First-principles data

r²SCAN run on wolframite-type indium vanadate (space group P2/c), (010) surface finished: ionization energy = 7.6 eV
r2SCAN+DMFT at 600 K with a fixed double counting, paramagnetic run on Ir3Si2 (space group P-3m1) finished: DMFT spectral gap in the paramagnetic state = 0.0 eV, mass enhancement m*/m from DFT+DMFT = 1.05, DMFT electronic specific heat coefficient per formula unit = 2.2 mJ/(mol K²), instantaneous local moment (DFT+DMFT) = 1.224 μB, DMFT local moment m_loc on long timescales = 0.02 μB
AFQMC on cohesion (against r2SCAN) run on lithium metaplumbate (space group C2/c) finished: cohesive energy correction ΔE_coh from AFQMC = 0.15 eV per atom
r²SCAN run on TiPt (space group P4/nmm), ISPIN = 1 finished: bulk modulus B_0 = 168 GPa
r²SCAN run on Hf5MnRu4 (space group P4/mmm) (remark: the magnetic order is undecided) finished: total magnetic moment per atom = 0.0 μ_B/atom
PBEsol+DMFT at 600 K with a fixed double counting, paramagnetic run on MnCoCuGe2 (space group Pmma) finished: DMFT spectral gap in the paramagnetic state = 0.0 eV, mass enhancement m*/m from DFT+DMFT = 3.26, DMFT electronic specific heat coefficient per formula unit = 31.1 mJ/(mol K²), instantaneous local moment (DFT+DMFT) = 2.638 μB, DMFT local moment m_loc on long timescales = 1.94 μB
HSE run on K3Cr11S18 (space group C2/m) finished: calculated E_gap = 2.1 eV
r²SCAN run on Mn4Fe2Ga3 (space group C2/m) finished: maximum local moment m_max = 3.69 μB, spontaneous magnetization = 0.59 T, magnitude of the spin polarisation P at the Fermi energy = 24 %, energy change from FM to the most stable non-FM ordering = -50 meV per magnetic atom
PBEsol+DMFT at 600 K with a fixed double counting, paramagnetic run on ZrTi2C2 (space group R-3m) finished: DMFT spectral gap in the paramagnetic state = 0.0 eV, mass enhancement m*/m from DFT+DMFT = 1.12, DMFT electronic specific heat coefficient per formula unit = 6.5 mJ/(mol K²), instantaneous local moment (DFT+DMFT) = 1.534 μB, DMFT local moment m_loc on long timescales = 0.11 μB
HSE run on Magnéli phase V5O9 (remark: the magnetic order is undecided) finished: maximum local moment m_max = 1.52 μB, spontaneous magnetization = 0.576 T, energy change from FM to the most stable non-FM ordering = 0.0 meV per magnetic atom
r2SCAN+DMFT at 600 K, paramagnetic run on GaTi8N4 (space group I4/m) finished: mass enhancement m*/m from DFT+DMFT = 1.16, DMFT electronic specific heat coefficient per formula unit = 19.0 mJ/(mol K²), instantaneous local moment (DFT+DMFT) = 1.54 μB, DMFT local moment m_loc on long timescales = 0.08 μB, DMFT spectral gap in the paramagnetic state = 0.0 eV
HSE06, with r2SCAN's spin-orbit correction run on BeCdSn2P4 (space group I-4) finished: calculated bandgap of the PV cell absorber = 1.58 eV
r²SCAN run on Sc4Rh7Ge6 (space group Im-3m), (111) surface finished: specific surface energy = 1.7 J m-2
the RPA on the bulk modulus (on r2SCAN's orbitals) run on double perovskite Ba2YSbO6 (space group Fm-3m) finished: bulk modulus in the random-phase approximation = 147 GPa
r2SCANh run on LiZnSb (space group F-43m) finished: calculated E_gap = 1.6 eV
r²SCAN run on Co2Al9 (space group P21/c) finished: bulk modulus B_0 = 116 GPa